compound, system, theory, remark, result
amorphous gallium zinc oxide with an atomic Ga:Zn ratio of 1:2, "O atom (bonded to 4 Zn; 3.87 Å from the defect) at an O vacancy (charge 0; the missing O was bonded to 1 Ga and 3 Zn; nearest metals Zn at 1.5 Å, Ga at 1.7 Å, Zn at 2.2 Å, Zn at 2.2 Å and Zn at 3.3 Å)", LAK on r2SCAN geometries, such values missed their lab check; a learned potential made the glass, ¹⁷O quadrupole coupling constant (C_Q) 3.53 MHz
"amorphous multicomponent oxide with In, Ga and Zn cations in a mole ratio of 3:1:1", "O atom (neighbours Ga at 1.83 Å (which has 4 O), In at 2.09 Å (6 O), In at 2.27 Å (6 O); 2.55 Å from the defect) at an O vacancy with one H 2.1 Å away (charge -1; as H on metal; the missing O was bonded to 1 In and 3 Zn; the metals nearest to the vacant site are Zn at 1.6 Å, Zn at 1.9 Å, In at 2.0 Å, Zn at 2.7 Å and Zn at 3.3 Å)", LAK on r2SCAN geometries, "such values missed their lab check; a learned potential made the glass; it may ionize in a larger cell; metals trap two of the electrons, and in HSE06 such forms are almost never as stable as charge +1", ¹⁷O quadrupole coupling constant (C_Q) 3.29 MHz; EFG asymmetry parameter η 0.80
amorphous indium zinc oxide with an atomic In:Zn ratio of 1:2, "O atom (bonded to 2 In and 2 Zn; 3.94 Å from the defect) (the higher in coupling of 2 such) at an O vacancy holding two H (charge +2; as one H on metal and a hydroxyl; the missing O was bonded to 2 In and 2 Zn; nearest metals In at 2.1 Å, Zn at 2.1 Å, Zn at 2.4 Å, In at 2.8 Å and Zn at 3.0 Å)", r2SCAN, such values missed their lab check; a learned potential made the glass, ¹⁷O quadrupole coupling constant (C_Q) 1.66 MHz; EFG asymmetry parameter η 0.80
"amorphous multicomponent oxide with In, Ga and Zn cations in a mole ratio of 2:3:1", "O atom (bonded to 1 In and 2 Ga; 2.97 Å from the defect) at an O vacancy with one H 2.5 Å away (charge -1; as H on metal; the missing O was bonded to 2 Ga and 1 Zn; the metals nearest to the vacant site are Ga at 1.4 Å, Zn at 1.6 Å, Ga at 2.9 Å, Ga at 3.4 Å and Zn at 3.4 Å)", r2SCAN, "such values missed their lab check; a learned potential made the glass; metals trap two of the electrons, and in HSE06 such forms are almost never as stable as charge +1", ¹⁷O quadrupole coupling constant (C_Q) 5.36 MHz; EFG asymmetry parameter η 0.61
amorphous indium zinc oxide with an atomic In:Zn ratio of 5:1, "O atom (bonded to 3 In; to 4 In without the defect; 3.72 Å from the defect) at interstitial H (charge -1; as a hydroxyl; nearest metals In at 2.4 Å, In at 2.7 Å, In at 2.8 Å, In at 2.8 Å and Zn at 3.2 Å)", HSE06 on r2SCAN geometries, "such values missed their lab check; a learned potential made the glass; it may ionize in a larger cell; metals trap two of the electrons, and in HSE06 such forms are almost never as stable as charge +1; includes a lasting rearrangement of the glass", ¹⁷O quadrupole coupling constant (C_Q) 4.76 MHz
"amorphous multicomponent oxide with In, Ga and Zn cations in a mole ratio of 1:3:6", "O atom (bonded to 5 Zn; to 4 Zn without the defect; 3.12 Å from the defect) at an O vacancy (charge 0; the missing O was bonded to 1 Ga and 2 Zn; nearest metals Zn at 1.3 Å, Ga at 1.6 Å, Ga at 2.8 Å, Zn at 2.9 Å and Zn at 3.4 Å)", LAK on r2SCAN geometries, such values missed their lab check; a learned potential made the glass, ¹⁷O quadrupole coupling constant (C_Q) 1.20 MHz
amorphous indium zinc oxide with an atomic In:Zn ratio of 1:3, "O atom (bonded to 4 Zn; 3.59 Å from the defect) at interstitial H (charge -1; as a hydroxyl; nearest metals Zn at 2.5 Å, Zn at 2.6 Å, Zn at 2.7 Å, Zn at 2.7 Å and In at 2.9 Å)", r2SCAN, "such values missed their lab check; a learned potential made the glass; it may ionize in a larger cell; metals trap two of the electrons, and in HSE06 such forms are almost never as stable as charge +1; includes a lasting rearrangement of the glass", ¹⁷O quadrupole coupling constant (C_Q) 2.82 MHz; EFG asymmetry parameter η 0.73
amorphous form of Ga2O3, "O atom (neighbours Ga at 1.82 Å (which has 4 O), Ga at 1.88 Å (5 O), Ga at 1.93 Å (4 O); 2.4 Å from the defect) at an O vacancy holding one H (charge -1; as H on metal; the missing O was bonded to 3 Ga; nearest metals Ga at 1.4 Å, Ga at 1.5 Å, Ga at 2.6 Å, Ga at 2.8 Å and Ga at 3.4 Å)", LAK on r2SCAN geometries, such values missed their lab check; a learned potential made the glass; the structure isn't a minimum in HSE06; metals trap two of the electrons, ¹⁷O quadrupole coupling constant (C_Q) 5.46 MHz; EFG asymmetry parameter η 0.43
"amorphous multicomponent oxide with In, Ga and Zn cations in a mole ratio of 2:1:3", "O atom (bonded to 1 In, 1 Ga and 1 Zn; 3.30 Å from the defect) at interstitial H (charge -1; as a hydroxyl; nearest metals Zn at 2.5 Å, Zn at 2.6 Å, Zn at 2.6 Å, Ga at 2.7 Å and In at 2.7 Å)", r2SCAN, "such values missed their lab check; a learned potential made the glass; it may ionize in a larger cell; metals trap two of the electrons, and in HSE06 such forms are almost never as stable as charge +1", ¹⁷O quadrupole coupling constant (C_Q) 4.72 MHz; EFG asymmetry parameter η 0.73
amorphous In-Ga-Zn oxide (In:Ga:Zn = 1:4:1), "O atom (bonded to 2 Ga and 1 Zn; 3.61 Å from the defect) at interstitial H (charge -1; as H on metal; nearest metals Ga at 1.6 Å, Ga at 2.1 Å, In at 3.1 Å, Ga at 3.3 Å and Ga at 3.4 Å)", HSE06 on r2SCAN geometries, such values missed their lab check; a learned potential made the glass; usually not the lowest form at this charge; includes a lasting rearrangement of the glass, ¹⁷O quadrupole coupling constant (C_Q) 5.82 MHz
amorphous indium gallium oxide with an atomic In:Ga ratio of 1:5, "O atom (bonded to 1 In and 2 Ga at 1.83 to 2.15 Å), defect-free quenched configuration #6", HSE06 on r2SCAN geometries, such values missed their lab check; a learned potential made the glass, ¹⁷O quadrupole coupling constant (C_Q) 5.53 MHz
amorphous gallium zinc oxide with an atomic Ga:Zn ratio of 1:1, "O atom (bonded to 2 Ga and 1 Zn; to 2 Ga and 2 Zn without the defect; 2.79 Å from the defect) at an O vacancy holding one H (charge -1; as H on metal; the missing O was bonded to 1 Ga and 2 Zn; nearest metals Ga at 1.7 Å, Zn at 2.0 Å, Zn at 2.3 Å, Zn at 2.8 Å and Ga at 3.6 Å)", r2SCAN, such values missed their lab check; a learned potential made the glass; it may ionize in a larger cell; metals trap two of the electrons, ¹⁷O quadrupole coupling constant (C_Q) 5.43 MHz; EFG asymmetry parameter η 0.23
amorphous form of In2O3, "O atom (bonded to 4 In; 3.87 Å from the defect) at interstitial H (charge -1; as a hydroxyl; nearest metals In at 2.5 Å, In at 2.6 Å, In at 2.7 Å, In at 2.8 Å and In at 2.9 Å)", LAK on r2SCAN geometries, "such values missed their lab check; a learned potential made the glass; it may ionize in a larger cell; metals trap two of the electrons, and in HSE06 such forms are almost never as stable as charge +1; includes a lasting rearrangement of the glass", ¹⁷O quadrupole coupling constant (C_Q) 1.90 MHz
amorphous gallium zinc oxide with an atomic Ga:Zn ratio of 1:5, "O atom (neighbours Zn at 1.94 Å (which has 3 O), Zn at 1.96 Å (4 O), Zn at 2.01 Å (4 O), Zn at 2.03 Å (4 O); 2.75 Å from the defect) at an O vacancy holding one H (charge -1; as H on metal; the missing O was bonded to 5 Zn; nearest metals Zn at 2.0 Å, Zn at 2.0 Å, Zn at 2.2 Å, Zn at 2.4 Å and Zn at 2.5 Å)", HSE06 on r2SCAN geometries, "such values missed their lab check; a learned potential made the glass; it may ionize in a larger cell; metals trap two of the electrons, and in HSE06 such forms are almost never as stable as charge +1", ¹⁷O quadrupole coupling constant (C_Q) -3.29 MHz; EFG asymmetry parameter η 0.55
"amorphous multicomponent oxide with In, Ga and Zn cations in a mole ratio of 1:1:4", "O atom (bonded to 4 Zn; 3.08 Å from the defect) at interstitial H (charge -1; as H on metal; nearest metals Zn at 1.6 Å, Ga at 2.2 Å, Ga at 2.6 Å, Ga at 3.0 Å and Zn at 3.1 Å)", HSE06 on r2SCAN geometries, such values missed their lab check; a learned potential made the glass; usually not the lowest form at this charge; includes a lasting rearrangement of the glass, ¹⁷O quadrupole coupling constant (C_Q) -2.42 MHz
"amorphous multicomponent oxide with In, Ga and Zn cations in a mole ratio of 1:3:2", "O atom (bonded to 1 In, 1 Ga and 2 Zn; 3.40 Å from the defect) at interstitial H (charge +1; as a hydroxyl; nearest metals Ga at 2.4 Å, Zn at 2.6 Å, Ga at 2.7 Å, Ga at 2.9 Å and Zn at 3.0 Å)", r2SCAN, such values missed their lab check; a learned potential made the glass, ¹⁷O quadrupole coupling constant (C_Q) -2.08 MHz; EFG asymmetry parameter η 0.68
amorphous gallium zinc oxide with an atomic Ga:Zn ratio of 2:1, "O atom (bonded to 1 Ga and 3 Zn; 3.50 Å from the defect) at interstitial H (charge -1; as a hydroxyl; nearest metals Ga at 2.4 Å, Ga at 2.6 Å, Ga at 2.8 Å, Ga at 2.9 Å and Ga at 3.1 Å)", HSE06 on r2SCAN geometries, such values missed their lab check; a learned potential made the glass; metals trap two of the electrons, ¹⁷O quadrupole coupling constant (C_Q) -3.59 MHz
amorphous indium gallium oxide with an atomic In:Ga ratio of 2:1, "O atom (bonded to 2 In and 1 Ga; 2.45 Å from the defect) at an O vacancy holding two H (charge +2; as one H on metal and a hydroxyl; the missing O was bonded to 4 In; nearest metals In at 2.1 Å, In at 2.2 Å, In at 2.5 Å, In at 2.6 Å and Ga at 3.6 Å)", r2SCAN, such values missed their lab check; a learned potential made the glass, ¹⁷O quadrupole coupling constant (C_Q) 4.17 MHz; EFG asymmetry parameter η 0.79
amorphous In-Ga-Zn oxide (In:Ga:Zn = 3:2:1), "O atom (bonded to 2 In and 1 Ga; 3.55 Å from the defect) at an O vacancy (charge 0; the missing O was bonded to 2 In, 1 Ga and 1 Zn; nearest metals Ga at 1.5 Å, In at 2.1 Å, In at 2.6 Å, Zn at 2.9 Å and Zn at 3.0 Å)", HSE06 on r2SCAN geometries, such values missed their lab check; a learned potential made the glass, ¹⁷O quadrupole coupling constant (C_Q) 4.61 MHz
amorphous indium zinc oxide with an atomic In:Zn ratio of 1:1, "O atom (bonded to 1 In and 2 Zn; 3.32 Å from the defect) at an O vacancy (charge 0; the missing O was bonded to 1 In and 3 Zn; nearest metals In at 1.5 Å, Zn at 1.9 Å, Zn at 2.2 Å, Zn at 2.9 Å and Zn at 3.3 Å)", HSE06 on r2SCAN geometries, such values missed their lab check; a learned potential made the glass, ¹⁷O quadrupole coupling constant (C_Q) 4.01 MHz
amorphous indium zinc oxide with an atomic In:Zn ratio of 1:5, "O atom (bonded to 1 In and 3 Zn; 3.21 Å from the defect) at an O vacancy holding one H (charge +1; as H on metal; the missing O was bonded to 4 Zn; nearest metals Zn at 1.9 Å, Zn at 2.0 Å, Zn at 2.2 Å, Zn at 2.3 Å and Zn at 2.7 Å)", HSE06 on r2SCAN geometries, "such values missed their lab check; a learned potential made the glass; the sign means little, as η is near 1", ¹⁷O quadrupole coupling constant (C_Q) 2.60 MHz
"amorphous multicomponent oxide with In, Ga and Zn cations in a mole ratio of 5:1:6", "O atom (bonded to 1 Ga and 2 Zn; 3.59 Å from the defect) at an O vacancy (charge +2; the missing O was bonded to 4 Zn; nearest metals Zn at 2.5 Å, Zn at 2.6 Å, Zn at 2.6 Å, Zn at 2.9 Å and Zn at 3.0 Å)", r2SCAN, such values missed their lab check; a learned potential made the glass, ¹⁷O quadrupole coupling constant (C_Q) 5.91 MHz; EFG asymmetry parameter η 0.04
"amorphous multicomponent oxide with In, Ga and Zn cations in a mole ratio of 1:2:1", "O atom (bonded to 1 Ga and 2 Zn; 2.92 Å from the defect) at interstitial H (charge +1; as a hydroxyl; nearest metals Ga at 2.4 Å, Ga at 2.8 Å, Ga at 2.8 Å, Zn at 2.8 Å and Ga at 2.9 Å)", LAK on r2SCAN geometries, such values missed their lab check; a learned potential made the glass; includes a lasting rearrangement of the glass, ¹⁷O quadrupole coupling constant (C_Q) 4.61 MHz
amorphous indium gallium oxide with an atomic In:Ga ratio of 3:1, "O atom (bonded to 3 In at 2.09 to 2.10 Å), defect-free quenched configuration #7", r2SCAN, such values missed their lab check; a learned potential made the glass, ¹⁷O quadrupole coupling constant (C_Q) 3.65 MHz; EFG asymmetry parameter η 0.84
amorphous indium gallium oxide with an atomic In:Ga ratio of 1:2, "O atom (bonded to 1 In and 2 Ga; 3.65 Å from the defect) at an O vacancy (charge +2; the missing O was bonded to 1 In and 2 Ga; nearest metals Ga at 1.8 Å, In at 2.1 Å, Ga at 2.6 Å, Ga at 3.2 Å and In at 3.3 Å)", HSE06 on r2SCAN geometries, such values missed their lab check; a learned potential made the glass; includes a lasting rearrangement of the glass, ¹⁷O quadrupole coupling constant (C_Q) 5.31 MHz
amorphous InGaZnO4 generated with a cooling rate of 270 K/ps, "O atom (bonded to 1 In, 1 Ga and 1 Zn; 3.08 Å from the defect) at interstitial H (charge +1; as a hydroxyl; nearest metals Zn at 2.3 Å, Zn at 2.5 Å, Ga at 2.7 Å, Ga at 3.0 Å and In at 3.0 Å)", HSE06 on r2SCAN geometries, such values missed their lab check; a learned potential made the glass, ¹⁷O quadrupole coupling constant (C_Q) 4.57 MHz
amorphous indium gallium oxide with an atomic In:Ga ratio of 1:1, "O atom (bonded to 3 In and 1 Ga at 1.85 to 2.42 Å), defect-free quenched configuration #5", r2SCAN, such values missed their lab check; a learned potential made the glass, ¹⁷O quadrupole coupling constant (C_Q) -2.18 MHz; EFG asymmetry parameter η 0.75
amorphous In-Zn oxide (In:Zn = 2:1), "O atom (bonded to 2 In and 2 Zn at 2.04 to 2.31 Å), defect-free, quenched sample 7", HSE06 on r2SCAN geometries, such values missed their lab check; a learned potential made the glass, ¹⁷O quadrupole coupling constant (C_Q) -3.18 MHz
amorphous In-Ga-Zn oxide (In:Ga:Zn = 2:1:1), "O atom (bonded to 3 In; 3.45 Å from the defect) at interstitial H (charge +1; as a hydroxyl; nearest metals Zn at 2.6 Å, In at 2.7 Å, In at 3.0 Å, In at 3.0 Å and In at 3.0 Å)", r2SCAN, such values missed their lab check; a learned potential made the glass; includes a lasting rearrangement of the glass, ¹⁷O quadrupole coupling constant (C_Q) 4.94 MHz; EFG asymmetry parameter η 0.62
amorphous gallium zinc oxide with an atomic Ga:Zn ratio of 5:1, "O atom (bonded to 3 Ga; 3.60 Å from the defect) at interstitial H (charge +1; as a hydroxyl; nearest metals Ga at 2.4 Å, Zn at 2.5 Å, Zn at 2.5 Å, Ga at 2.6 Å and Ga at 2.8 Å)", r2SCAN, such values missed their lab check; a learned potential made the glass, ¹⁷O quadrupole coupling constant (C_Q) 5.15 MHz; EFG asymmetry parameter η 0.63
"amorphous multicomponent oxide with In, Ga and Zn cations in a mole ratio of 3:1:2", "O atom (bonded to 3 In; 3.06 Å from the defect) at interstitial H (charge +1; as a hydroxyl; nearest metals Ga at 2.3 Å, In at 2.7 Å, In at 2.7 Å, In at 2.9 Å and In at 2.9 Å)", LAK on r2SCAN geometries, such values missed their lab check; a learned potential made the glass; includes a lasting rearrangement of the glass, ¹⁷O quadrupole coupling constant (C_Q) 2.79 MHz
"amorphous multicomponent oxide with In, Ga and Zn cations in a mole ratio of 1:1:2", "O atom (bonded to 2 In and 1 Ga; 3.50 Å from the defect) at an O vacancy holding one H (charge +1; as H on metal; the missing O was bonded to 1 In, 1 Ga and 2 Zn; nearest metals Ga at 1.8 Å, Zn at 2.2 Å, In at 2.5 Å, Zn at 2.9 Å and Ga at 3.2 Å)", LAK on r2SCAN geometries, such values missed their lab check; a learned potential made the glass, ¹⁷O quadrupole coupling constant (C_Q) 3.34 MHz